Simulation summary

RhNaSSe (No. 160) by PET-MAD-S 1.6 (machine-learned potential) => formation energy -0.9 eV/atom
AgCu2Ru (No. 216) by r²SCAN => formation energy 0.5 eV/atom
YRhAl5 (P4/mmm) by r2SCAN+rVV10 => formation energy -0.7 eV/atom
GaAlIn2N3P (No. 8) by HSE => formation energy -0.2 eV/atom
Cu2AgCl4 (No. 82) by PET-OMat-S (machine-learned potential) => formation energy -0.7 eV/atom
In2S3 (R-3c) by PET-OMat-S+D3(BJ) (machine-learned potential) => formation energy -0.7 eV/atom [experiment: In2S3 (I41/amd): formation enthalpy -356 kJ/mol]
TiTa2N3 (No. 38) by HSE (remark: doubtful: it includes the strain energy of another functional's geometry) => formation energy -1.3 eV/atom
AuSiAs (R3m) by MS2 => formation energy 0.0 eV/atom
Hg5S4Te (No. 119) by r²SCAN => formation energy -0.2 eV/atom
Ta3Nb (Cmcm) by optB86b-vdW (remark: doubtful: it includes the strain energy of another functional's geometry) => formation energy 0.0 eV/atom
Zn3Pd2NiSc6 (No. 65) by HSE => formation energy -0.6 eV/atom
LaTi2Zn4 (I4/mmm) by SOGGA => formation energy -0.3 eV/atom
LiAgTe (F-43m) by LDA => formation energy -0.5 eV/atom
MgSiO3 post-perovskite by LAK (remark: doubtful: it includes the strain energy of another functional's geometry) => formation energy -2.8 eV/atom [experiment: MgSiO3 (enstatite, Pbca): formation enthalpy -1546.8 kJ/mol (298 K)]
Ga3Ag2LiO6 (No. 12) by SevenNet-l3i5 (machine-learned potential) => formation energy -1.4 eV/atom
Cd2MgBa3O6 (No. 5) by WC => formation energy -2.2 eV/atom
PtNi3Ge2Si2 (Amm2) by LDA (remark: doubtful: it includes the strain energy of another functional's geometry) => formation energy -0.4 eV/atom
Cd2ZnBeSe4 (No. 111) by r2SCAN+D4 => formation energy -0.8 eV/atom
BeSrSbH (No. 156) by LAK => formation energy -0.6 eV/atom
AgNaC2 (No. 123) by r²SCAN => formation energy 0.3 eV/atom
In2CuPS2 (No. 119) by r²SCAN => formation energy -0.5 eV/atom
IrRuCaAs2 (No. 119) by PET-OMAD-S (machine-learned potential) => formation energy -0.6 eV/atom
In2Cu3Zr2 (No. 166) by GGA-PBEsol => formation energy -0.1 eV/atom
LaAg2In (Fm-3m) by HSE => formation energy -0.4 eV/atom